DFT results

1. scandium-doped wurtzite GaN (29.2% of cation sites), 0 GPa, Ga34Sc14N48 quasirandom supercell, single configuration: DFT-r2SCAN (remark: not checked against measurements) basal-plane static dielectric constant at fixed strain 10.60, ε∥(0) for E ∥ c at fixed strain 12.76
2. SiGe (F-43m) with Sn on 3.7% of the Ge sites (8.7×10²⁰ cm⁻³), ordered alloy, periodic array of neutral dopants, at the undoped r2SCAN lattice, no spin-orbit coupling: TASK on r²SCAN geometries (remark: not checked against measurements) doping-induced valence band edge shift (aligned at the host cores) 0.042 eV, retained spectral weight at the valence band maximum (VBM) 98 %, tin character of the valence band edge 4.3 %, ΔE_CBM (doped minus undoped, host cores aligned) 0.003 eV, spectral weight PKm(k) of the conduction band edge state 99 %, Sn share of the CB edge 2.0 %